Computed values

crystal  system  theory  remark  stable charge with the Fermi level at the VBM of GaN [e]  stable charge with the Fermi level at the CBM of GaN [e]
O on N's site with added H near the interface of Si3N4 on the polar faces of GaN  1.4 Å into the GaN from its (0001) gallium-face interface with Si₃N₄ (interface 1)  HSE  one site in one model; shallow levels aren't counted; its depth differs with its charge  2  0.00
a Ga dangling bond (backed by three N) with added NH2 near the interface of SiO2 on the polar faces of GaN  0.7 Å into the GaN from interface 1, the Ga face, (0001), of GaN against SiO2  HISS  one site in one model; shallow levels aren't counted; a lower structure may be missing; the passivant also bonds to other atoms; its depth differs with its charge  2  0.00
V_N–H complex near the Al₂O₃/GaN(0001) interface  4.1 Å into the GaN from its (0001) gallium-face interface with Al₂O₃ (interface 1)  HSE  one site in one model; shallow levels aren't counted; the passivant doesn't stay bonded at the defect  2  0.00